r²SCAN+rVV10 run on a free-standing (0001) film of 5 cation layers cut from α (corundum, R-3c) Ga2O3, indexed on a 5.0 × 5.0 × 13.4 Å cell, bare (remark: this method missed its lab check) finished: relative change in interlayer spacing from the bulk value for cation layers 1 and 2 (layer 1 at the surface, mean of the two faces) = -20.9 %, relative change in interlayer spacing from the bulk value for cation layers 2 and 3 (layer 1 at the surface, mean of the two faces) = 3.8 %
r²SCAN+rVV10 run on a free-standing (110) film of 6 cation layers cut from rutile (P42/mnm) GeO2, bare (remark: this method missed its lab check) finished: relative change in interlayer spacing from the bulk value for cation layers 1 and 2 (layer 1 at the surface, mean of the two faces) = 0.8 %, relative change in interlayer spacing from the bulk value for cation layers 2 and 3 (layer 1 at the surface, mean of the two faces) = 0.3 %, relative change in interlayer spacing from the bulk value for cation layers 3 and 4 (layer 1 at the surface, mean of the two faces) = -0.2 %
r²SCAN+rVV10 run on polar o-phase (Pca21) Hf0.5Zr0.5O2 (100) film with 6 layers of metal ions and vacuum on both sides, c-axis polarization, alternating hafnium and zirconium planes, HF uptake of 1 per 26 Å² per side (remark: not checked against measurements) finished: cation layer 1–2 spacing change vs. bulk (layer 1 at the positive polar face) = 0.4 %, cation layer 2–3 spacing change vs. bulk (layer 1 at the positive polar face) = 0.3 %, cation layer 3–4 spacing change vs. bulk (layer 1 at the positive polar face) = 0.3 %, cation layer 4–5 spacing change vs. bulk (layer 1 at the positive polar face) = 0.3 %, cation layer 5–6 spacing change vs. bulk (layer 1 at the positive polar face) = 0.3 %
r²SCAN+rVV10 run on a free-standing (111) film of 5 cation layers cut from polar orthorhombic (Pca21) ZrO2, polar axis c, with 3 H2O taken up on each face per 46 Å² cell (remark: not checked against measurements) finished: cation layer 1–2 spacing change vs. bulk (layer 1 at the positive polar face) = 1.2 %, cation layer 2–3 spacing change vs. bulk (layer 1 at the positive polar face) = 0.9 %, cation layer 3–4 spacing change vs. bulk (layer 1 at the positive polar face) = 0.6 %, cation layer 4–5 spacing change vs. bulk (layer 1 at the positive polar face) = 0.3 %
r²SCAN+rVV10 run on a free-standing (010) film of 8 cation layers cut from antipolar orthorhombic (Pbca) HfO2, indexed on a 10.0 × 5.2 × 5.0 Å cell, bare (remark: this method missed its lab check) finished: relative change in interlayer spacing from the bulk value for cation layers 1 and 2 (layer 1 at the surface, mean of the two faces) = -4.2 %, relative change in interlayer spacing from the bulk value for cation layers 2 and 3 (layer 1 at the surface, mean of the two faces) = 0.6 %, relative change in interlayer spacing from the bulk value for cation layers 3 and 4 (layer 1 at the surface, mean of the two faces) = 0.2 %, relative change in interlayer spacing from the bulk value for cation layers 4 and 5 (layer 1 at the surface, mean of the two faces) = 0.0 %
r²SCAN+rVV10 run on free-standing rutile (P42/mnm) SnO2(001) slab with 3 cation layers, clean surface (remark: this method missed its lab check) finished: relative change in interlayer spacing from the bulk value for cation layers 1 and 2 (layer 1 at the surface, mean of the two faces) = -6.0 %
r²SCAN+rVV10 run on free-standing fluorite (Fm-3m) CeO2(111) slab with 2 cation layers, clean surface (remark: this method missed its lab check) finished: relative change in interlayer spacing from the bulk value for cation layers 1 and 2 (layer 1 at the surface, mean of the two faces) = -1.3 %
r²SCAN+rVV10 run on freestanding (100)-oriented brookite (Pbca) TiO2 film 6 cation layers thick, 9.2 × 5.4 × 5.1 Å cell setting, +2% equibiaxial strain, adsorbate-free (remark: this method missed its lab check) finished: relative change in interlayer spacing from the bulk value for cation layers 1 and 2 (layer 1 at the surface, mean of the two faces) = -4.4 %, relative change in interlayer spacing from the bulk value for cation layers 2 and 3 (layer 1 at the surface, mean of the two faces) = 0.6 %, relative change in interlayer spacing from the bulk value for cation layers 3 and 4 (layer 1 at the surface, mean of the two faces) = -1.5 %
r²SCAN+rVV10 run on 3-cation-layer free-standing (0001) slab of hexagonal wurtzite AlN (P63mc), bare, faces named by its polarization as cut (remark: this method missed its lab check; the film left that phase as it relaxed, and what it became depends on the search) finished: cation layer 1–2 spacing change vs. bulk (layer 1 at the positive polar face) = -14.3 %, cation layer 2–3 spacing change vs. bulk (layer 1 at the positive polar face) = -14.3 %
r²SCAN+rVV10 run on free-standing rock-salt (Fm-3m) MgO(100) slab with 8 cation layers, 2×2 slab, coverage of 1 H2O per 35 Å² on each face (remark: not checked against measurements) finished: relative change in interlayer spacing from the bulk value for cation layers 1 and 2 (layer 1 at the surface, mean of the two faces) = -0.6 %, relative change in interlayer spacing from the bulk value for cation layers 2 and 3 (layer 1 at the surface, mean of the two faces) = 0.3 %, relative change in interlayer spacing from the bulk value for cation layers 3 and 4 (layer 1 at the surface, mean of the two faces) = -0.1 %, relative change in interlayer spacing from the bulk value for cation layers 4 and 5 (layer 1 at the surface, mean of the two faces) = 0.1 %
r²SCAN+rVV10 run on free-standing (01-11) film of 2 cation layers cut from hexagonal (P-3m1) La2O3, 3.9 x 3.9 x 6.1 Å reference cell for hkl, uncovered surfaces (remark: this method missed its lab check) finished: relative change in interlayer spacing from the bulk value for cation layers 1 and 2 (layer 1 at the surface, mean of the two faces) = -2.4 %
r²SCAN+rVV10 run on free-standing rock-salt (Fm-3m) ZnO(100) slab with 5 cation layers, clean surface (remark: this method missed its lab check) finished: relative change in interlayer spacing from the bulk value for cation layers 1 and 2 (layer 1 at the surface, mean of the two faces) = -1.8 %, relative change in interlayer spacing from the bulk value for cation layers 2 and 3 (layer 1 at the surface, mean of the two faces) = 0.3 %
r²SCAN+rVV10 run on freestanding (0001)-oriented α-Al2O3 (corundum structure, R-3c) film 7 cation layers thick, clean (2×2) slab, indexed to a 4.8 Å × 4.8 Å × 13.0 Å cell (remark: this method missed its lab check) finished: relative change in interlayer spacing from the bulk value for cation layers 1 and 2 (layer 1 at the surface, mean of the two faces) = -20.5 %, relative change in interlayer spacing from the bulk value for cation layers 2 and 3 (layer 1 at the surface, mean of the two faces) = 3.2 %, relative change in interlayer spacing from the bulk value for cation layers 3 and 4 (layer 1 at the surface, mean of the two faces) = 0.4 %
r²SCAN+rVV10 run on 10-cation-layer free-standing (11-20) slab of hexagonal wurtzite GaN (P63mc), biaxially strained by +2%, no adsorbates (remark: this method missed its lab check) finished: relative change in interlayer spacing from the bulk value for cation layers 1 and 2 (layer 1 at the surface, mean of the two faces) = -17.9 %, relative change in interlayer spacing from the bulk value for cation layers 2 and 3 (layer 1 at the surface, mean of the two faces) = 4.5 %, relative change in interlayer spacing from the bulk value for cation layers 3 and 4 (layer 1 at the surface, mean of the two faces) = -1.3 %, relative change in interlayer spacing from the bulk value for cation layers 4 and 5 (layer 1 at the surface, mean of the two faces) = 0.3 %, relative change in interlayer spacing from the bulk value for cation layers 5 and 6 (layer 1 at the surface, mean of the two faces) = -0.2 %